First-principles data

At the transition-state theory on r2SCAN+rVV10 level, the reaction O-ZnMe* + NH3 → O-Zn(NH2)* + CH4 (co-reactant's ligand exchange; following O-H* + ZnMe2 → O-ZnMe* + CH4; the grafted Zn is bonded to one O of the surface) on OH-terminated α-cristobalite SiO<sub>2</sub>(101) with 4.9 OH nm⁻² as single silanols (1.63 nm² supercell) (remark: this method missed its lab check on barriers) shows a log_10 r for barrier crossing from the gas phase (r in s⁻¹ per unoccupied site, p = 1 Torr, T = 200 °C) of 1.5, a log_10 r for barrier crossing from the gas phase (r in s⁻¹ per unoccupied site, p = 1 Torr, T = 300 °C) of 1.6, a log_10 r for barrier crossing from the gas phase (r in s⁻¹ per unoccupied site, p = 1 Torr, T = 400 °C) of 1.6, a log_10 k(100 °C) for barrier crossing by the adsorbed reactant (k in s⁻¹) of 0.0, a log_10 k(200 °C) for barrier crossing by the adsorbed reactant (k in s⁻¹) of 2.5 and a log_10 k(300 °C) for barrier crossing by the adsorbed reactant (k in s⁻¹) of 4.1.